formula  system  functional  remark  result
α-cristobalite SiO2(101) with 4.9 single silanols per nm²  C atom (in C3H10N, which has no bond to the surface; bonded to 3 H and C) of reacted HNEtMe (turned into C3H10N (with H from the slab, with no bond to the surface)), coverage 0.61 per nm²  HSE06 ΔSCF on r2SCAN+rVV10 geometries  its lab check passed, but had no case like this; other products may be lower  core-level C 1s binding energy (from the vacuum level of the adsorbate-free surface, calibrated to one measured line) 291.03 eV
adsorbate-free CoSi$_2$(111) cut to expose an intact Si-Co-Si sandwich layer  C atom (bonded to H and 2 C, and to Si of the surface; one of 2 alike) of intact adsorbed CpH, coverage 0.91 × 10¹⁴ cm⁻²  RPBE ΔSCF on r2SCAN+rVV10 geometries  its lab check passed, but had no case like this  core-level C 1s binding energy (from the Fermi level, calibrated to one measured line) 283.82 eV
gaseous bis(cyclopentadienyl)ruthenium (RuCp2)  C atom (bonded to H, 2 C and Ru; one of 10 alike), isolated molecule  HSE06 ΔSCF on r2SCAN+rVV10 geometries  its lab check passed, but lacked some of these elements  core-level C 1s binding energy (from the vacuum level, calibrated to one measured line) 290.17 eV; core-level C 1s binding-energy shift (relative to C bonded to 4 H in gaseous CH4) -0.67 eV
p(2×2) asymmetric-dimer reconstruction of clean Si(100)  C atom (bonded to O and W, and to Si of the surface) of intact adsorbed W(CO)6, coverage 0.85 × 10¹⁴ cm⁻²  r2SCAN ΔSCF on r2SCAN+rVV10 geometries  its lab check passed, but had no case like this; at best metastable, as a reacted form is lower; less sure, as electrons probably drifted into a level that the hole pulls down  core-level C 1s binding energy (from the vacuum level of the adsorbate-free surface, calibrated to one measured line) 290.48 eV
adsorbate-free Ru(0001)  C atom (in C4H4S; bonded to H and C, and to 3 Ru of the surface) of reacted thiophene (rearranged), coverage 0.99 × 10¹⁴ cm⁻²  RPBE ΔSCF on r2SCAN+rVV10 geometries  its lab check passed, but had no case like this; other products may be lower  core-level C 1s binding energy (from the Fermi level, calibrated to one measured line) 284.19 eV
bare TiSi$_2$ (001) substrate (C54 phase)  C atom (bonded to H, 2 C and Co, and to Ti of the surface; C-C 1.45 Å, C-Co 2.00 Å, C-surface Ti 2.45 Å) of intact adsorbed CoCp2, coverage 0.64 × 10¹⁴ cm⁻²  r2SCAN ΔSCF on r2SCAN+rVV10 geometries  its lab check passed, but had no case like this; the thin slab distorts; the surface is metastable, as it has a lower form; partly dissociated, with a bond stretched by over 18%  core-level C 1s binding energy (from the Fermi level, calibrated to one measured line) 284.29 eV
bare RuAl(110)  C atom (in CO; bonded to O, and to Ru of the surface) of reacted COS (split into CO (on Ru) and S (on Al and Ru)), coverage 1.00 per nm²  PBEsol ΔSCF on r2SCAN+rVV10 geometries  its lab check passed, but had no case like this; other products may be lower  core-level C 1s binding energy (from the Fermi level, calibrated to one measured line) 285.72 eV
adsorbate-free Cu(111)  C atom (bonded to 3 H and Si; one of 3 alike) of intact adsorbed SiMe3(OMe), coverage 1.14 × 10¹⁴ cm⁻²  PBEsol ΔSCF on r2SCAN+rVV10 geometries  its lab check passed, but had no case like this; the hole is probably overscreened in this small cell  core-level C 1s binding energy (from the Fermi level, calibrated to one measured line) 283.99 eV